Q: What does PBEsol+U give for tungsten (W) (remark: doubtful)?
A: The near-Fermi-level density of states (DOS, window half-width ≈ 0.4 eV) is 0.534 states/eV per atom.

Task: estimate the PBEsol result for vanadium-site Mn (Mn$_\text{V}$) in Sc$_{2}$VAlO$_{6}$ (R3) (1 out of 4).
Answer: near-Fermi-level density of states (DOS, window half-width ≈ 0.4 eV) 0.342 states/eV per atom, spin polarization around the Fermi energy 99.96 %, total magnetic moment per cell 10 μB and largest single-site spin moment (m$_{max}$) 3.885 μB

Q: What does rev-vdW-DF2 give for ScTe$_{3}$ (P2$_{1}$/m) (remark: doubtful)?
A: The near-Fermi-level density of states (DOS, window half-width ≈ 0.4 eV) is 0.295 states/eV per atom.

Task: estimate the AM05 result for P-site Te (Te$_\text{P}$) in Y$_{6}$SbP$_{2}$S$_{3}$ (C2/m) (dopant: Te, 25%).
Answer: near-Fermi-level density of states (DOS, window half-width ≈ 0.4 eV) 0.351 states/eV per atom

Q: What does r2SCAN give for neutral Ca on the Au site (Ca$_\text{Au}$) (3-fold site) in Ca$_{2}$Au$_{3}$Sn$_{2}$ (C2/m) (simulation box of 42 atoms)?
A: The near-Fermi-level density of states (DOS, window half-width ≈ 0.4 eV) is 0.318 states/eV per atom.

Q: What does WC give for a neutral Sc vacancy in Sc2HfB6 (P6/mmm) (27-atom cell)?
A: The near-Fermi-level density of states (DOS, window half-width ≈ 0.4 eV) is 0.241 states/eV per atom.

Q: What does SG4 give for YRhGa (Pnma)?
A: The near-Fermi-level density of states (DOS, window half-width ≈ 0.4 eV) is 0.601 states/eV per atom.

Task: estimate the r²SCAN+rVV10 result for neutral Cu(i) in W2V2S5Te3 (#156) (simulation box of 36 atoms).
Answer: near-Fermi-level density of states (DOS, window half-width ≈ 0.4 eV) 0.317 states/eV per atom, spin polarization around the Fermi energy -4.81 %, total magnetic moment per cell 5.619 μB and largest single-site spin moment (m$_{max}$) 1.312 μB

Task: estimate the r2SCAN result for Zr substituting for Sc (next to 1 Co and 7 Ir) in Sc3Ir2Co (P-3m1) (5.56% Zr).
Answer: near-Fermi-level density of states (DOS, window half-width ≈ 0.4 eV) 0.294 states/eV per atom and largest single-site spin moment (m$_{max}$) 1.326 μB

Q: What does HSE06+D3(BJ) give for Eu$_{3}$Bi$_{2}$S$_{4}$F$_{4}$ (I4/mmm)?
A: The near-Fermi-level density of states (DOS, window half-width ≈ 0.4 eV) is 1.013 states/eV per atom, the spin polarization around the Fermi energy is 88.38 % and the largest single-site spin moment (m$_{max}$) is 6.869 μB.

Task: estimate the vdW-DF3-opt2 result for Zr-site Ta (Ta$_\text{Zr}$) in Zr$_{2}$TiIr$_{2}$In$_{3}$ (Amm2) (1 out of 6).
Answer: near-Fermi-level density of states (DOS, window half-width ≈ 0.4 eV) 0.509 states/eV per atom

Task: estimate the HSE06 result for Ge-site Si (Si$_\text{Ge}$) in Pt$_{2}$PdGe (Fmmm) (1 out of 8).
Answer: near-Fermi-level density of states (DOS, window half-width ≈ 0.4 eV) 0.212 states/eV per atom

Q: What does WC give for a neutral Mo interstitial in Sr4MoAlO8 (Cmmm) (28-atom cell)?
A: The near-Fermi-level density of states (DOS, window half-width ≈ 0.4 eV) is 0.256 states/eV per atom, the spin polarization around the Fermi energy is 68.86 % and the total magnetic moment per cell is 8 μB.

Q: What does HSE12s give for LaRuSi$_{2}$ (P2$_{1}$/m)?
A: The near-Fermi-level density of states (DOS, window half-width ≈ 0.4 eV) is 0.317 states/eV per atom.

Task: estimate the r2SCAN result for ScPd$_{7}$As$_{2}$ (I4/mmm).
Answer: near-Fermi-level density of states (DOS, window half-width ≈ 0.4 eV) 0.379 states/eV per atom

Q: What does HSE06 give for Ge-site Si (Si$_\text{Ge}$) (9-fold site) in Y$_{2}$Sc$_{4}$Ge$_{3}$O$_{2}$ (I4/mmm) (dopant: Si, 16.7%)?
A: The near-Fermi-level density of states (DOS, window half-width ≈ 0.4 eV) is 0.423 states/eV per atom.